Simulation summary

model SiOCH: methylated a-SiO2, 2.8 Si-CH3 nm⁻², 1.4 OH nm⁻², reaction C6H15Si* + H2 → C6H16Si + H* at a full inhibitor layer of butyl(dimethylamino)dimethylsilane (bound by SiMe2(nBu)(NMe2) + H* → SiC6H15* + C2H7N; 0.7 per nm²), surface cell area 1.45 nm², p = 10 Pa by transition-state theory on optB88-vdW//r2SCAN+rVV10 (remark: r2SCAN+rVV10 missed its lab check on layers' densities and losses; one patch of a glass that a learned potential made; the slab may have a lower form) => log10 of net reaction events per site per second at 150 °C, disregarding competing reactions -28.0, log10 of net reaction events per site per second at 250 °C, disregarding competing reactions -22.2, log10 of net reaction events per site per second at 350 °C, disregarding competing reactions -18.2, log10 of net reaction events per site per second at 450 °C, disregarding competing reactions -15.3